Calculated properties

a Pca2_1 HfO2 (101) slab in vacuum (6 cation layers) (c as the polar axis, unpassivated) was studied in one-shot HSE06 on r2SCAN+rVV10 orbitals and geometries (remark: not checked against measurements), where its E(parent bulk) − E(monoclinic P21/c bulk) equals 71.9 meV per cation.